Computed values

hexagonal Li$_{2}$Ga in P$\bar{6}$2m, No. 189; PBEsol; density of states at the Fermi energy: 0.277 states/eV per atom
SrCaTi2O6 in Cmcm, +2% biaxial strain in the (001) plane, other dimensions held; PBEsol; strain energy E$_{s}$: 11.73 meV/atom; average in-plane normal stress (+ tensile, − compressive): 7.810 GPa
spinel ZnFe$_{2}$O$_{4}$, spin-unpolarized; PBE+U (remark: doubtful); DOS near E$_{F}$ (about ±0.4 eV): 0.941 states/eV per atom
trigonal InAlN$_{2}$ in P3m1, No. 156, under biaxial strain of +1.5% in the (0001) plane; PBE0; calculated band-gap energy: 2.63 eV [lab value: Al0.5In0.5N (alloy, wurtzite, P63mc): optical gap 2.56 eV (film, sputtered on sapphire, degenerate n-type 10^20-10^21 cm-3, Burstein-Moss shifted)]
Sn4Se5S3 in Cm, +3% uniaxial strain along [001]; PBE+D3(BJ); cell volume per atom: 25.1 Å^3/atom
monoclinic MgZnSiO$_{4}$ in C2/m, No. 12, under uniaxial strain of -3% in the [010] direction; r2SCAN; strain energy E$_{s}$: 3.626 meV/atom; σ$_{uniaxial}$ (tensile > 0): -3.882 GPa
monoclinic HfZrTi$_{2}$O$_{8}$ in Pm, No. 6, under biaxial strain of +1.6% in the (001) plane; GLLB-SC; calculated band-gap energy: 5.73 eV
tetragonal SrSnBi$_{2}$ in I4/mmm, No. 139, under uniaxial strain of +0.8% in the [110] direction; BLYP (remark: doubtful: it relaxed to a cell whose proportions differ from the given one's by over 8%); cell volume per atom: 37.7 Å^3/atom
CuSbPBr in P3m1; r²SCANh; calculated direct band gap: 1.250 eV
YGaO3 in C2/m; MACE-MPA-0 (machine-learned potential); relative energy vs. the Pnma polymorph: 121.7 meV/atom
orthorhombic Sn$_{2}$CTe$_{6}$ in C222, No. 21, P = 3 GPa; PBE (remark: doubtful: the k-mesh, or the interpolation on it, may be too coarse); a-axis length: 6.297 Å; cell parameter along the b axis: 14.37 Å; length of lattice vector c: 7.758 Å; longest Te–X distance (X = first-shell neighbor): 2.809 Å
hexagonal InGaS$_{3}$ in P6$_{3}$/mmc, No. 194; PBEsol (remark: doubtful: it includes the strain energy of another functional's geometry); heat of formation: -0.52 eV per atom